Calculated properties

| Crystal | Symmetry | Method | Result |
|---|---|---|---|
| F-43m ZnSe(100) on Pbam Bi2Al4O9(001), fit 3 | - | r²SCAN+rVV10 with HSE06 band edges | Ev(ZnSe) - Ev(Bi₂Al₄O₉) 1.87 eV; Ec(ZnSe) - Ec(Bi₂Al₄O₉) 0.348 eV |
| BaMg₂Bi₂(101̄1)/CuBSe₂(110) | - | r²SCAN+rVV10 with HSE06 band edges | Ev(BaMg₂Bi₂) - Ev(CuBSe₂) 1.61 eV; Ec(BaMg₂Bi₂) - Ec(CuBSe₂) -0.165 eV |
| NaF(100)/Zn₃Mo₂O₉(102̄) | - | r²SCAN+rVV10 with HSE06 band edges | Ev(NaF) - Ev(Zn₃Mo₂O₉) -1.20 eV; Ec(NaF) - Ec(Zn₃Mo₂O₉) 3.24 eV |
| Xe(111)/cubic ZnS(110) stack | - | r²SCAN+rVV10 | work of interfacial separation 0.163 J/m²; shortest nearest-neighbour distance across the interface 3.79 Å; interface dipole -0.245 eV |
| Pnnm CaCl2(100) on Pnma YF3(010) | - | r²SCAN+rVV10 | work of interfacial separation 0.589 J/m²; shortest nearest-neighbour distance across the interface 2.27 Å; interface dipole 0.944 eV |
| In0.25Ga0.75As0.125Sb0.875/In0.375Al0.625As0.5Sb0.5 on GaSb(001) | - | HSE06 + SOC | Ec(In₀.₃₇₅Al₀.₆₂₅As₀.₅Sb₀.₅) - Ec(In₀.₂₅Ga₀.₇₅As₀.₁₂₅Sb₀.₈₇₅) 0.357 eV; Ev(In₀.₂₅Ga₀.₇₅As₀.₁₂₅Sb₀.₈₇₅) - Ev(In₀.₃₇₅Al₀.₆₂₅As₀.₅Sb₀.₅) 0.473 eV; calculated bandgap of In₀.₂₅Ga₀.₇₅As₀.₁₂₅Sb₀.₈₇₅ 0.361 eV; calculated bandgap of In₀.₃₇₅Al₀.₆₂₅As₀.₅Sb₀.₅ 1.19 eV |
| AgCl(110)/monoclinic Al₂O₃(100) | - | r²SCAN+rVV10 with HSE06 band edges | Ev(AgCl) - Ev(Al₂O₃) 1.71 eV; Ec(AgCl) - Ec(Al₂O₃) -2.57 eV |
| Cr₃Ta₂Ge | R3̄m | r²SCAN | total magnetic moment per atom 0.00 Bohr magnetons per atom |